Calculated properties

We ran DFT (PBE) on the (11-20) facet of hexagonal BiCu (P6_3/mmc) (8.7 Å thick layer) (remark: doubtful: it includes the strain energy of another functional's geometry) and found that its specific surface energy is 0.53 J/m2.

When the (110) facet of tetragonal RuTa2W (P4/mmm) (9.0 Å thick layer) is calculated with MACE-MPA-0 (machine-learned potential), the specific surface energy is 2.67 J/m2.

When the (010) facet of orthorhombic CrGe2Si2W (Amm2) (9.1 Å thick layer) is calculated with DFT (r2SCAN) (remark: doubtful), the specific surface energy is 1.98 J/m2.

When the (010) facet of monoclinic Cd2SSe2Zn (Cm) (8.4 Å thick layer) is calculated with PET-OMAD-S (machine-learned potential), the specific surface energy is 0.36 J/m2.